Compound; Space group; Case; Functional; Remark; Result
rhombohedral AuBi2As; R3m; -; DFT-PBEsol; -; formation energy from the elements 0.1 eV/atom
monoclinic CaGa4O7; C2/c; W_Ca center, 1-in-4 replacement; DFT-PBEsol; doubtful: the moment doesn't fit the electron count, so bands are partly filled on this k-mesh; "total spin magnetic moment of the cell 2.936 Bohr magnetons; highest spin moment of any atom 1.461 Bohr magnetons"